Q: What does HSE give for the (101) surface of Ti3Sb (space group I4/mcm) (4.6 Å film) (remark: doubtful: it includes the strain energy of another functional's geometry)?
A: The surface energy per unit area is 1.47 J/m2.

Task: estimate the HISS+SOC result for a Cs1 Cu1 Se1(100) slab (space group Cmcm) (8.2 Å thick film) (remark: doubtful: it includes the strain energy of another functional's geometry).
Answer: surface energy per unit area 0.28 J/m2

Q: What does r²SCAN give for an Al1 Cd1 Sb1 Se1(11-20) slab (space group R3m) (19.5 Å thick film)?
A: The surface energy per unit area is 0.48 J/m2.

Q: What does r²SCAN give for the (11-20) surface of TiTaCN (space group R3m) (7.7 Å film)?
A: The surface energy per unit area is 3.18 J/m2.

Task: estimate the vdW-DF-cx result for the (100) surface of TiAg4 (space group I4/m) (16.1 Å film) (remark: doubtful: it includes the strain energy of another functional's geometry).
Answer: surface energy per unit area 2.00 J/m2

Q: What does PBEsol+D3 give for a F2 H3 K5(010) slab (space group C2/m) (3.8 Å thick film)?
A: The surface energy per unit area is 0.44 J/m2.

Q: What does optB86b-vdW give for the (11-20) surface of PdNiSn2 (space group P-3m1) (8.0 Å film) (remark: doubtful: it includes the strain energy of another functional's geometry)?
A: The surface energy per unit area is 1.35 J/m2.

Task: estimate the PET-OMat-S (machine-learned potential) result for a Co5 Ni4 Pt4(100) slab (space group I4/m) (9.2 Å thick film).
Answer: surface energy per unit area 2.21 J/m2